crystal	space group	functional	remark	formation energy referenced to the Pmn21 phases of YHO2 and AuHO2 [meV per atom]
YAuH2O4	Pm	MACE-MPA-0 (machine-learned potential)	doubtful: the cell and its end members may not have kept one structure	82.25